First-principles data

formula & symmetry & method & result \\
\hline
rhombohedral C4Nb3Zr & R-3m, no. 166 & r²SCAN+rVV10 & surface energy for the energetically favored orientation and termination 1.90 J/m2; work function Φ for the most stable facet and termination 3.55 eV \\
PdSb2 & Pa-3 & r²SCAN+rVV10 & surface energy for the energetically favored orientation and termination 0.56 J/m2; work function Φ for the most stable facet and termination 4.63 eV \\
orthorhombic La3Sn2Zn2 & Immm, no. 71 & r²SCAN+rVV10 & surface energy for the energetically favored orientation and termination 0.74 J/m2; work function Φ for the most stable facet and termination 2.42 eV \\
orthorhombic Cd2Sc & Cmcm, no. 63 & r²SCAN & surface energy for the energetically favored orientation and termination 0.76 J/m2 \\
monoclinic Nb4S2Se2Ta & C2/m, no. 12 & r²SCAN+rVV10 & surface energy for the energetically favored orientation and termination 0.67 J/m2; work function Φ for the most stable facet and termination 5.25 eV \\
Ti3SiC2 & P63/mmc & r²SCAN & surface energy for the energetically favored orientation and termination 2.07 J/m2; work function Φ for the most stable facet and termination 4.01 eV \\
orthorhombic Nb4Ta5 & Fmmm, no. 69 & r²SCAN & surface energy for the energetically favored orientation and termination 2.15 J/m2; work function Φ for the most stable facet and termination 4.59 eV \\
monoclinic BiSc6Te5 & C2/m, no. 12 & r²SCAN+rVV10 & surface energy for the energetically favored orientation and termination 0.53 J/m2 \\
monoclinic ordered Au3Cd0.5Zn1.5 & P21/m, no. 11 & r²SCAN & surface energy for the energetically favored orientation and termination 0.71 J/m2; work function Φ for the most stable facet and termination 4.55 eV \\
cubic NTi3Zn2 & P4132, no. 213 & r²SCAN & surface energy for the energetically favored orientation and termination 1.89 J/m2 \\
cubic AsBaIr & P213, no. 198 & r²SCAN & surface energy for the energetically favored orientation and termination 0.67 J/m2 \\
tetragonal Co2FeMn & P4/mmm, no. 123 & r²SCAN & surface energy for the energetically favored orientation and termination 2.43 J/m2; work function Φ for the most stable facet and termination 4.83 eV \\
orthorhombic Pt3Sc2Ti & Immm, no. 71 & r²SCAN & surface energy for the energetically favored orientation and termination 1.29 J/m2; work function Φ for the most stable facet and termination 3.64 eV \\
cubic Fe13Si3 & Pm-3m, no. 221 & r²SCAN & surface energy for the energetically favored orientation and termination 2.09 J/m2; work function Φ for the most stable facet and termination 4.68 eV \\
cubic InRu2V & Fm-3m, no. 225 & r²SCAN & surface energy for the energetically favored orientation and termination 1.62 J/m2 \\
orthorhombic ordered Hf0.5Zr0.5Ge2 & Amm2, no. 38 & r²SCAN & surface energy for the energetically favored orientation and termination 1.19 J/m2 \\